Task: estimate the an estimate of Ce³⁺'s light (r2SCAN+U ΔSCF and a learned potential's force constants, scaled to measurement) result for BaMgC2O6 (space group R-3c).
Answer: estimated Ce³⁺ 5d–4f photoluminescence (PL) energy 3.57 eV

Q: What does DFT-HSE06 give for AlSiPo (space group R-3m)?
A: The calculated min. direct gap is 1.43 eV and the calculated band gap with SOC is 1.09 eV.

Task: estimate the DFT-HSE06 result for Hf3SiO8 (space group I-42m).
Answer: calculated min. direct gap 6.58 eV

Task: estimate the DFT-r2SCAN result for the (01-12) surface of Mg2Ni3P (space group R-3m) (slab: large).
Answer: E_ads(S) from r2SCAN -2.93 eV

Task: estimate the DFT-r2SCAN result for a neutral Co vacancy in FeCo4 (space group I4/m).
Answer: net magnetic moment of the vacancy supercell relative to the pristine supercell -1.99 μB

Q: What does r2SCAN+rVV10 give for Y3Ca2Te6 (space group C2/m)?
A: The elongation ratio of the Wulff shape is 1.01, the flatness of the crystal's equilibrium form is 1.01, the surface area fraction of the dominant form on the equilibrium crystal shape is 61 %, the area-weighted mean surface energy from the Wulff construction is 0.524 J m⁻², the E_f of a 5 nm nanoparticle is -1.614 eV atom⁻¹ and the Wulff shape sphericity Ψ is 0.84.

Task: estimate the DFT-r2SCAN result for Co2FeSc (11-26) (space group R-3m).
Answer: work function Φ 4.0 eV

Task: estimate the r2SCAN+rVV10 result for the neutral Vac_Sb defect in double perovskite ScSr2SbO6 (space group P21/c) (Sb-rich).
Answer: energy of formation 12.6 eV

Task: estimate the DFT-r2SCAN result for GaTa4Si (211) (space group P4/mcc).
Answer: γ_surf 2.6 J m⁻²

Task: estimate the r2SCAN+rVV10 result for orthorhombic TiLaO3 (100).
Answer: γ_surf 1.4 J m⁻²

Q: What does DFT-r2SCAN give for BiGa7B8F32 (space group I-42m)?
A: The ΔEf is -2.6 eV atom⁻¹.

Task: estimate the DFT-r2SCAN result for Ti2CrPd (space group P4/mmm).
Answer: mass density 7.18 g/cm3, energy above the convex hull of competing phases 31 meV atom⁻¹, cohesive energy 4.55 eV atom⁻¹ and total DOS at the Fermi energy 0.63 per eV per atom